At the r2SCAN level, tetragonal BaIn2Ge2 (No. 139) shows an interband ε2 (3 eV) of 18 and an interband ε2 (5 eV) of 5.1.
At the r2SCAN level, V3AuN (Pm-3m) shows an interband ε2 (0.5 eV) of 50, an interband ε2 (0.75 eV) of 29, an interband ε2 (1 eV) of 27, an interband ε2 (1.25 eV) of 29, an interband ε2 (1.5 eV) of 25 and an interband ε2 (2 eV) of 26.
At the r2SCAN level, rhombohedral W7Cr (No. 166) shows an interband ε2 (0.5 eV) of 36, an interband ε2 (0.75 eV) of 31, an interband ε2 (1 eV) of 23, an interband ε2 (1.25 eV) of 22, an interband ε2 (1.5 eV) of 26 and an interband ε2 (2 eV) of 28.
According to r2SCAN, tetragonal MgPd2Sb (No. 123) has an interband ε2 (3 eV) of 12 and an interband ε2 (5 eV) of 6.9.
According to r²SCAN+rVV10, trigonal GeSiSe3 (No. 162) has an interband ε2 (0.5 eV) of 12, an interband ε2 (0.75 eV) of 5.4, an interband ε2 (1 eV) of 2.0, an interband ε2 (1.25 eV) of 3.3, an interband ε2 (1.5 eV) of 3.5 and an interband ε2 (2 eV) of 5.9.
At the r2SCAN level, orthorhombic YMnGe (No. 62) shows an interband ε2 (0.5 eV) of 33, an interband ε2 (0.75 eV) of 25, an interband ε2 (1 eV) of 24, an interband ε2 (1.25 eV) of 21, an interband ε2 (1.5 eV) of 19 and an interband ε2 (2 eV) of 18.
According to r2SCAN, tetragonal SrAu2InGa (No. 119) has an interband ε2 (0.5 eV) of 49, an interband ε2 (0.75 eV) of 27, an interband ε2 (1 eV) of 20, an interband ε2 (1.25 eV) of 29, an interband ε2 (1.5 eV) of 24 and an interband ε2 (2 eV) of 15.
At the r2SCAN level, tetragonal CoRh2Al4 (No. 123) shows an interband ε2 (0.5 eV) of 66, an interband ε2 (0.75 eV) of 31, an interband ε2 (1 eV) of 21, an interband ε2 (1.25 eV) of 19, an interband ε2 (1.5 eV) of 18 and an interband ε2 (2 eV) of 14.
At the r2SCAN level, orthorhombic YPdAl (No. 57) shows an interband ε2 (0.5 eV) of 82, an interband ε2 (0.75 eV) of 56, an interband ε2 (1 eV) of 41, an interband ε2 (1.25 eV) of 28, an interband ε2 (1.5 eV) of 22 and an interband ε2 (2 eV) of 13.
At the r2SCAN level, tetragonal Ta3Fe2 (No. 123) shows an interband ε2 (0.5 eV) of 73, an interband ε2 (0.75 eV) of 60, an interband ε2 (1 eV) of 44, an interband ε2 (1.25 eV) of 33, an interband ε2 (1.5 eV) of 29 and an interband ε2 (2 eV) of 22.
According to r2SCAN, La3Zn4Ge4 (Immm) has an interband ε2 (3 eV) of 18 and an interband ε2 (5 eV) of 7.9.
At the r2SCAN level, cubic SrPdSi (No. 198) shows an interband ε2 (3 eV) of 11 and an interband ε2 (5 eV) of 4.4.
At the r2SCAN level, MnGe2 (I4/mcm) shows an interband ε2 (0.5 eV) of 87, an interband ε2 (0.75 eV) of 54, an interband ε2 (1 eV) of 43, an interband ε2 (1.25 eV) of 31, an interband ε2 (1.5 eV) of 28 and an interband ε2 (2 eV) of 26.
According to r2SCAN, rhombohedral Y5BiP4 (No. 166) has an interband ε2 (3 eV) of 9.7 and an interband ε2 (5 eV) of 9.0.
At the r2SCAN level, orthorhombic BaPdZn2 (No. 63) shows an interband ε2 (3 eV) of 7.5 and an interband ε2 (5 eV) of 3.3.
At the r²SCAN+rVV10 level, tetragonal Ba4CuZn (No. 123) shows an interband ε2 (3 eV) of 5.8 and an interband ε2 (5 eV) of 3.3.
At the r2SCAN level, tetragonal Y2MgNi3Ge4 (No. 115) shows an interband ε2 (0.5 eV) of 68, an interband ε2 (0.75 eV) of 26, an interband ε2 (1 eV) of 22, an interband ε2 (1.25 eV) of 16, an interband ε2 (1.5 eV) of 15 and an interband ε2 (2 eV) of 13.
At the r2SCAN level, tetragonal YRhPtSi2 (No. 119) shows an interband ε2 (3 eV) of 9.6 and an interband ε2 (5 eV) of 7.5.
According to r2SCAN, monoclinic Sc2Ni2Zn3 (No. 12) has an interband ε2 (3 eV) of 12 and an interband ε2 (5 eV) of 7.3.
At the r²SCAN+rVV10 level, monoclinic Cu2HgGeTeSe3 (No. 8) shows an interband ε2 (3 eV) of 7.0 and an interband ε2 (5 eV) of 8.5.
At the r2SCAN level, tetragonal PtCuAg2 (No. 99) shows an interband ε2 (3 eV) of 8.3 and an interband ε2 (5 eV) of 4.4.
According to r2SCAN, tetragonal Ca2Cu6Sb5 (No. 139) has an interband ε2 (0.5 eV) of 26, an interband ε2 (0.75 eV) of 14, an interband ε2 (1 eV) of 15, an interband ε2 (1.25 eV) of 16, an interband ε2 (1.5 eV) of 18 and an interband ε2 (2 eV) of 19.
According to r2SCAN, trigonal TiW2 (No. 164) has an interband ε2 (0.5 eV) of 59, an interband ε2 (0.75 eV) of 52, an interband ε2 (1 eV) of 33, an interband ε2 (1.25 eV) of 40, an interband ε2 (1.5 eV) of 30 and an interband ε2 (2 eV) of 21.
According to r2SCAN, Nb4AlGeC2 (P-6m2) has an interband ε2 (3 eV) of 18 and an interband ε2 (5 eV) of 12.